LaTaN2O (space group P21/m), (010) surface, 3.9 Å film
functional: hybrid DFT (HSE06)
mean distance to the nearest neighbour: 1.944 Å
distance between the film's outermost nuclei: 2.309 Å
shortest distance between two atoms: 1.853 Å

VW$_3$CN$_3$ (space group P3m1), (11$\bar{2}$0) surface plane, film thickness 5.7 Å
functional: DFT (r2SCAN)
work function: 4.7 eV

ordered Cd$_{0.75}$Hg$_{0.25}$Se$_{0.5}$S$_{0.5}$ (space group Amm2)
functional: hybrid DFT (HSE06)
hole mass (harmonic mean over directions): 0.260 m_e
energy of mixing from Cd3HgS4 and Cd3HgSe4 in the Amm2 structure: 5.790 meV/atom

LaPdBi2 (space group P4/nmm), (100) surface, 9.3 Å film
functional: DFT-PBEsol
density of states within about 0.2 eV of the Fermi level: 0.614 states/eV per atom

ordered In$_{0.25}$Al$_{0.75}$N (space group R3m), (11$\bar{2}$0) surface plane, film thickness 6.4 Å
functional: SevenNet-0 (machine-learned potential)
surface energy: 1.6 J/m²

HfTiMoCu (space group P4mm), (110) surface plane, film thickness 4.6 Å
functional: r²SCAN+SOC
surface energy: 2.0 J/m²

NaIrS$_2$ (space group R$\bar{3}$m), substitutional arsenic on the sulfur site, 1 out of 26
functional: DFT (r2SCAN)
lattice constant a: 3.655 Å
lattice constant c: 18.53 Å
mean distance from the doped site to its 3 nearest neighbours: 2.409 Å
change in volume per atom: 0.656 %

NbPd$_2$, (110) slab, approx. thickness 9 Å, Ta instead of the outermost Nb
functional: DFT (r2SCAN)
density of states within about 0.2 eV of the Fermi level: 0.686 states/eV per atom

C (space group R-3m), Si substituting for C (site 1 of 2), 1 in 64
functional: hybrid DFT (HSE06)
remark: doubtful
calculated gap between filled and empty levels: 0.124 eV

Sr2ScPd7P3 (space group I-4m2), Y substituting for Sr, 1 in 4
functional: hybrid DFT (HSE06)
substitution energy: -1.1 eV

BeP$_2$ (space group C2/c), substitutional rhodium on the phosphorus site (site 1 of 5), 1 out of 16
functional: r²SCAN+rVV10
substitution energy: 1.4 eV

ordered Sn$_{0.125}$Ge$_{0.875}$Se (space group Pm)
functional: hybrid DFT (HSE06)
calculated widest gap near the Fermi level: 1.334 eV
calculated gap between filled and empty levels: 1.334 eV

SrB$_2$C$_2$ (space group I4/mcm), (100) surface plane, film thickness 10.8 Å
functional: LAK
remark: doubtful: it includes the strain energy of another functional's geometry
surface energy: 1.8 J/m²

FeWO$_4$Cl (space group P4/nmm), two-dimensional crystal, 1L
functional: hybrid DFT (HSE06)
remark: not the ground state
largest spin moment on one atom: 4.153 μB

Hf2Nb2S7Te (space group Cm), N substituting for S (site 2 of 7), 1 in 14
functional: vdW-DF2
density of states within about 0.4 eV of the Fermi level: 0.420 states/eV per atom

YPtPdIn (space group F$\bar{4}$3m), (110) surface plane, film thickness 9.5 Å
functional: DFT-PBEsol
surface energy: 1.1 J/m²

Hf3Zr3C4N2 (space group P-3m1)
functional: DFT (r2SCAN)
lattice constant a: 3.281 Å
lattice constant c: 16.08 Å

Zr$_6$Co$_6$LiNi$_2$ (space group Immm)
functional: PET-OMat-S (machine-learned potential)
volume: 15 Å³ per atom

CaPb$_2$Te$_3$ (space group P$\bar{3}$m1), neutral helium interstitial, 24-atom host supercell, chemical potentials taken from the elemental phases
functional: r²SCAN+rVV10
remark: doubtful: it includes the strain energy of another functional's geometry
defect formation energy: 0.7 eV

Zr$_2$Pt$_2$Ga (space group C2/c)
functional: PET-MAD-S 1.6 (machine-learned potential)
lowest optical phonon at the zone centre (negative if imaginary): 62.86 cm⁻¹

wolframite-type ScNbO$_4$, (110) surface plane, film thickness 11.0 Å
functional: DFT-PBEsol
ionization potential: 6.6 eV

Hf$_2$VC$_3$ (space group I4/mmm), (110) surface plane, film thickness 4.5 Å
functional: r²SCAN+SOC
work function: 3.2 eV

β-Sr$_2$SiO$_4$ (space group P2$_1$/c), substitutional hydrogen on the oxygen site (site 3 of 4), 1 out of 16
functional: AM05
net spin moment of the cell: 1 μB
largest spin moment on one atom: 0.313 μB

GaAl7Sb7As (space group Pmm2)
functional: hybrid DFT (HSE06)
energy of formation: -0.3 eV per atom